Formula; Symmetry; Case; Method; Result
Ti2Al; P63/mmc; -; PET-MAD-S 1.6 (machine-learned potential); lowest zone-centre optic mode frequency (negative when imaginary) 142.4 cm-1
NaCsPH; P3m1; at 3 GPa; SG4; "lowest zone-centre optic mode frequency (negative when imaginary) 115.7 cm-1; one-third of the trace of the high-frequency dielectric tensor 5.267; long-wavelength index of refraction (isotropic average) 2.295; ne − no -0.024"
intermetallic NbZn2Ag; P4/mmm; -; PET-OMAD-S (machine-learned potential); lowest zone-centre optic mode frequency (negative when imaginary) 97.78 cm-1
Al2BPAs2; P3m1; at 12 GPa; DFT-r2SCAN; lowest zone-centre optic mode frequency (negative when imaginary) 53.90 cm-1